First-principles data

We ran r2SCAN+rVV10 on the reaction Si-C + HF → Si-F + H-C of one molecule with one Si-C bond in a-SiC:H with 42 at.% H (modeled as Si40C44H60) (at one 1.92 Å bond picked as typical, with the attacked Si bonded to 4 C, and the leaving C to 2 H and 2 Si at angles of 103°, 109° and 120° to the bond, in the product) (remark: the glass is a bond-switching model) and found that its d(Si–C) between the attacked and leaving atoms is 3.68 Å, its Si···F separation of the attacked centre and the guest molecule's F is 1.62 Å, its distance between the F of the molecule and the transferred H is 2.69 Å and its C···H distance (leaving atom to transferred atom) is 1.09 Å. When the reaction Si-CH3 + H2O → Si-OH + CH4 of one molecule with one Si-CH3 bond in methyl-terminated OSG (SiCOH) with Me/Si ≈ 0.33 (Si30C10O55H30 cell) (at one 1.83 Å bond picked as typical, with the attacked Si bonded to O at 1.61, O at 1.62, O at 1.64 and C at 1.83 Å, and the leaving C to 3 H and 1 Si at angles of 110°, 111° and 112° to the bond, with the molecule beside it, before it reacts) is calculated with r2SCAN+rVV10 (remark: the glass is a bond-switching model), the d(Si–C) between the attacked and leaving atoms is 1.83 Å, the Si···O separation of the attacked centre and the guest molecule's O is 3.59 Å, the distance between the O of the molecule and the transferred H is 0.97 Å and the C···H distance (leaving atom to transferred atom) is 3.04 Å. When the reaction Si-C + NH3 → Si-NH2 + H-C of one molecule with one Si-C bond in a-SiBCN containing 8 at.% H (Si28B24N54C8H10 cell) (for a single bond of 1.88 Å chosen as representative, the attacked Si having 3 N and 1 C nearest neighbours and the leaving C having 1 B and 3 Si at 77°, 99° and 115° to the bond, molecule adjacent prior to reaction) is calculated with r2SCAN+rVV10 (remark: the glass is a bond-switching model; other bonds change too), the d(Si–C) between the attacked and leaving atoms is 1.87 Å, the Si···N separation of the attacked centre and the guest molecule's N is 3.29 Å, the distance between the N of the molecule and the transferred H is 1.03 Å and the C···H distance (leaving atom to transferred atom) is 5.10 Å. We ran r2SCAN+rVV10 on the reaction Si-C + NH3 → Si-NH2 + H-C of one molecule with one Si-C bond in hydrogenated a-SiCN containing 21 atom % H (Si46N32C26H28 supercell) (at one 1.92 Å bond picked for a low transition state, with the attacked Si bonded to 1 H, 1 N and 2 C, and the leaving C to 1 H and 3 Si at angles of 97°, 112° and 133° to the bond, with the molecule beside it, before it reacts) (remark: the glass is a bond-switching model) and found that its d(Si–C) between the attacked and leaving atoms is 1.95 Å, its Si···N separation of the attacked centre and the guest molecule's N is 2.00 Å, its distance between the N of the molecule and the transferred H is 1.03 Å and its C···H distance (leaving atom to transferred atom) is 2.90 Å.